reduced-density amorphous InGaZnO₄ (ρ = 5.24 g cm⁻³), O atom (neighbours Ga at 1.82 Å (which has 4 O), Zn at 1.98 Å (5 O), In at 2.08 Å (5 O)), quenched sample no. 7, free of defects
functional: LAK ΔSCF on r2SCAN geometries
remark: not checked against measurements; a learned potential made the glass
O 1s core-level binding energy shift relative to the O average in the defect-free film: -0.39 eV